## B2 HfRu
GGA-PBE results
C44: 78.18 GPa
Voigt-Reuss-Hill Poisson ratio ν_VRH: 0.294
longitudinal sound speed in the polycrystalline material: 4.941 km/s
transverse acoustic velocity vT in polycrystalline form: 2.668 km/s
elastic-constant Debye temperature TD: 343.6 K